DFT results

Within PBEsol (partly with r2SCAN force constants) + T-matrix and Boltzmann transport, P on Si's site in 3C-SiC in F-43m (charge +1, no free-carrier scattering, 1e20 defects/cm³) (remark: the same calculation in r2SCAN missed its lab check on dopants that give free carriers; the defect's scattering is probably a little low) is found to have a 200 K lattice thermal conductivity of 846 W/mK, a 400 K lattice thermal conductivity of 310 W/mK and a 600 K lattice thermal conductivity of 188 W/mK.
Within r2SCAN+rVV10//rev-vdW-DF2, the reaction NHNH* → NHN* + H* on Mo/N-terminated β-Mo2N(001) (remark: the same calculation in rev-vdW-DF2 missed its lab check) is found to have a barrier height from the adsorbed reactant to the transition state of 1.14 eV and an Ea,app (from the gas-phase reactant) of -2.67 eV.
Within CCSD(T)//PBE0-D3(BJ), the gas-phase reaction AlMe2(iBu) → AlHMe2 + Me2C=CH2 (remark: the same calculation in ωB97M-V missed its lab check) is found to have a Δ‡H at 298 K (one step) of 108.9 kJ mol⁻¹.
rocksalt-structured AlN with substitutional Zr (12.5% of cation sites) and charge-compensating cation vacancies (4.17% of cation sites) (fully relaxed Al40Zr6N48 supercell, one special quasi-random structure) was studied in r2SCAN+rVV10, where its Bader charge of Al (average) equals 2.53 e, its Bader charge of Zr (average) equals 2.37 e and its Bader charge of N (average) equals -2.41 e.
the gas-phase reaction Pd(dmap)2 → Pd(dmap) + dmap (dmap: 1-dimethylamino-2-propoxo) was studied in CCSD(T)//PBE0-D3(BJ) (remark: not checked against measurements), where its BDE_298 equals 447.6 kJ mol⁻¹.
Within scalar-relativistic r2SCAN, an isolated pair of neutral Si and Ru atoms (lowest electronic state found, classical scattering by the repulsive part of the potential, by centre-of-mass energy) (remark: not checked against measurements) is found to have a cross section for momentum transfer at an energy of 100 eV of 3.59 Å², a cross section for momentum transfer at an energy of 300 eV of 2.24 Å², a cross section for momentum transfer at an energy of 1000 eV of 1.12 Å² and a cross section for momentum transfer at an energy of 3000 eV of 0.538 Å².
single Fe atom on freestanding h-BN monolayer with a 21.8° tilt grain boundary of pentagon-heptagon (5-7) pairs containing B-B bonds was studied in HSE06+rVV10 on r2SCAN+rVV10 geometries (remark: not checked against measurements; assumes that the spin changes freely), where its top-to-bottom penetration barrier (Eb) from the as-landed adsorbed state equals 2.36 eV and its bottom-to-top penetration barrier (Eb) from the as-landed adsorbed state equals 2.21 eV.
An O atom (bonded to 3 Ga; 3.26 Å from the defect) at an O vacancy holding one H (charge -1; as H on metal; the missing O was bonded to 3 Ga; nearest metals Ga at 1.5 Å, Ga at 1.6 Å, Ga at 2.1 Å, Ga at 2.7 Å and Ga at 3.4 Å) in amorphous 1:4:1 indium-gallium-zinc oxide was studied in LAK on r2SCAN geometries (remark: such values missed their lab check; a learned potential made the glass; metals trap two of the electrons, and in HSE06 such forms are almost never as stable as charge +1), where its ¹⁷O quadrupole coupling C_Q (eQV_zz/h) equals 5.05 MHz.
Within rev-vdW-DF2 on r2SCAN+rVV10 geometries, single Cu atom on suspended single-layer 1H-WS2 with one V_S in the top face (remark: not checked against measurements) is found to have a top-to-bottom penetration barrier (Eb) from the as-landed adsorbed state of 5.62 eV and a bottom-to-top penetration barrier (Eb) from the as-landed adsorbed state of 4.32 eV.
Within r2SCAN+SOC, Bi2Pd in I4/mmm (r2SCAN-relaxed structure) (remark: without dispersion, so weakly bound layers or chains may lie too far apart; the lattice has imaginary phonons at 295 K in one or more functionals) is found to have a resistivity–mean free path product for transport along a, constant-λ approximation of 14.1 ×10⁻¹⁶ Ω m², a ρ₀λ product along c (constant mean free path approximation) of 19.9 ×10⁻¹⁶ Ω m² and a resistivity-mean free path product ρλ in the constant-λ approximation (from the orientationally averaged conductivity) of 15.6 ×10⁻¹⁶ Ω m².
surface-bound Ir(CH3C(O)CC(CH3)O)(CO)2 on iridium (211) was studied in optB88-vdW//rev-vdW-DF2 (remark: the same calculation in rev-vdW-DF2 missed its lab check; some starts fell apart, so it may be short-lived), where its energy of formation from Ir(s), CH4(g), H2O(g) and H2(g) equals 5.40 eV.
Within PBE0-D3(BJ)/SMD//B3LYP-D4 with no outer waters, the aqueous equilibrium [In(H2O)6]³⁺ + C3H3NS ⇌ [In(C3H3NS)(H2O)5]³⁺ + H2O (ligand, in any protonation state: thiazole) (remark: the same calculation in ωB97M-V/SMD missed its lab check; the method's mean absolute error on like measurements is 8.8 log units) is found to have a log10 K_assoc at T = 25 °C of 2.5.